formula & space group & method & remark & highest-frequency Γ mode without LO–TO splitting [cm⁻¹] \\
\hline
Mn₂SiSe₄ & Cmmm & PBEsol & without LO-TO splitting & 373 \\
BeNa2SnS4 & I-4 & PET-OMat-S (machine-learned potential) & without LO-TO splitting & 508 \\